## O8 Se1 Ti3 (space group P1, No. 1)
r²SCAN + spin-orbit coupling results
valence spin splitting: 9 meV
conduction spin splitting: 0.00 meV
conduction spin splitting coefficient α: 0.06 eV Å